With RPBE//rev-vdW-DF2, we obtain for splitting of chemisorbed SiBr₂I₂ into adsorbed SiBrI₂ and a bromine adatom on Si-terminated MoSi₂(112) with the tetragonal structure (remark: not checked against measurements; an adsorbate has partly split) a reaction energy at infinite separation of the adsorbed species of -0.70 eV.
With r2SCAN+rVV10, we obtain for antipolar o-HfO₂ (Pbca) (εxx = εyy = +2% referred to the polar phase's (111) plane, this phase's own lowest-energy orientation) a V/N_cation of 33.74 Å³ and a σ∥ (mean in-plane stress, tensile positive) of 8.7 GPa.